Computed values

bare Mo(110), reaction GaMe3 → GaMe2* + Me* (GaMe3 = trimethylgallium) at a full inhibitor layer of butanethiol (bound by BuSH → C4H9S* + ½ H2; 5.9 per nm²), less one molecule per cell,, 1.54 nm² cell, gas at 10 Pa; transition-state theory on r2SCAN+rVV10 (remark: not checked against measurements; from a constrained structure, not a true saddle; the product can fall back, so it assumes a further step that takes 1 s; the top may be a constrained point on the way into the layer; with estimated vibrations); log10(net TOF / s⁻¹) at 150 °C, without competing reactions -5.8; log10(net TOF / s⁻¹) at 250 °C, without competing reactions -7.3; log10(net TOF / s⁻¹) at 350 °C, without competing reactions -8.4
β-Si3N4(0001) with 6.0 OH and 6.0 NH per nm², carrying the product of O-H* + Ru(tmm)(CO)3 → O-Ru(CO)3(tmm·H)*, reaction Ru(CO)3(tmm·H)* + H2 → RuH(CO)3(tmm·H)* + H* (with that H on an atom that held the fragment), 1.50 nm² cell, gas at 10 Pa; transition-state theory on rev-vdW-DF2//r2SCAN+rVV10 (remark: not checked against measurements; the product can fall back, so it assumes a further step that takes 1 s; the slab has a lower form; with estimated vibrations); log10(net TOF / s⁻¹) at 150 °C, without competing reactions -10.6; log10(net TOF / s⁻¹) at 250 °C, without competing reactions -10.2; log10(net TOF / s⁻¹) at 350 °C, without competing reactions -9.9; log10(net TOF / s⁻¹) at 450 °C, without competing reactions -9.7